Calculated properties

tetragonal CsAgSe (P4/nmm) by DFT (PBEsol) (remark: doubtful) → static dielectric constant 13.1
cubic ZnSe, uniaxial strain ∥ [110]: +2.25% by r2SCAN meta-GGA → static dielectric constant 9.6; vs lab value: unstrained ZnSe (F-43m): static permittivity 9.1 (clamped)
wurtz-stannite MgCu2SiS4, biaxially strained by -3.6% in the (010) plane, cell otherwise fixed by r2SCAN meta-GGA → static dielectric constant 7.9
hexagonal BaZnBO3F (P-6) by r2SCAN meta-GGA → static dielectric constant 9.8
cubic Ba2AlTaO6 (Fm-3m), pressurized to 4 GPa by r2SCAN meta-GGA → static dielectric constant 21.3
trigonal BaTlO6I (P312) by r2SCAN+D3(BJ)-ATM → static dielectric constant 11.8
monoclinic ordered Mg0.5Zn0.5GeO3 (C2/c) by r2SCAN meta-GGA → static dielectric constant 9.5
monoclinic ordered Mg1.5Cd0.5BeTe3 (Cm) by DFT (PBEsol) → static dielectric constant 9.1
monoclinic Li2CdSiSe3Te (Cm) by r2SCAN meta-GGA → static dielectric constant 8.5
tetragonal BeCd4S5 (I-4m2) by r2SCAN meta-GGA → static dielectric constant 9.6
brookite TiO2 (Pbca) by r2SCAN+D3(BJ)-ATM → static dielectric constant 59.2; vs lab value: static permittivity 80 (brookite, natural mineral sample)
orthorhombic ordered Mg0.5Zn0.5Te (Pmc21) by r2SCAN+D3(BJ)-ATM → static dielectric constant 8.6
monoclinic YTaO4 (C2/m) by DFT (PBEsol) → static dielectric constant 21.8
tetragonal AgZnAsSe4 (I-4) by r2SCAN+D3(BJ)-ATM (remark: doubtful) → static dielectric constant 12.2
trigonal CsRbLiAlH6 (P3m1) by r2SCAN meta-GGA → static dielectric constant 7.5
rhombohedral Sc2ZnSnO6 (R3) by r2SCAN meta-GGA → static dielectric constant 16.8
PtSeO4 (I-4) by DFT (PBEsol) (remark: doubtful) → static dielectric constant 9.0
rhombohedral NaAlTe2 (R-3m) by DFT (PBEsol) (remark: doubtful) → static dielectric constant 17.1
HfZr2N4 (Cm) by r2SCAN meta-GGA (remark: doubtful) → static dielectric constant 48.3
Cd2Sn3O8 (C2/m) by DFT (PBEsol) (remark: doubtful) → static dielectric constant 10.9
BaSrMgTe3 (Cmcm) by r2SCAN meta-GGA → static dielectric constant 11.1
orthorhombic Sr2SiO4 (Fddd) by DFT (PBEsol) → static dielectric constant 8.8
orthorhombic ordered K0.25Rb0.75BrF (Amm2) by r2SCAN meta-GGA → static dielectric constant 8.2
CsTlHgS2 (P2/c) by r2SCAN meta-GGA → static dielectric constant 9.3
cubic BaSrAuSb (F-43m) by DFT (PBEsol) (remark: doubtful) → static dielectric constant 34.9
tetragonal CdBeSSe (P-4m2) by r2SCAN meta-GGA → static dielectric constant 9.4
tetragonal BaMgBiF (P4/nmm), -1% biaxial strain parallel to (001) by r2SCAN meta-GGA → static dielectric constant 14.9
RbKS5 (Cm), at 3 GPa by r2SCAN meta-GGA → static dielectric constant 5.6
LuZn3InO6 (R3m) by DFT (PBEsol) (remark: doubtful) → static dielectric constant 16.4
ilmenite-type ZnSnO3 (R-3), +1.5% biaxial strain in the (0001) plane by DFT (PBEsol) → static dielectric constant 16.1
monoclinic ordered LiGaSe1.5Te0.5 (C2), biaxially strained by +2% in the (010) plane, cell otherwise fixed by DFT (PBEsol) → static dielectric constant 9.5
rhombohedral Y2In2AlN5 (R-3m), [0001]–[11-20] shear strain: +4.5% by r2SCAN meta-GGA → static dielectric constant 40.4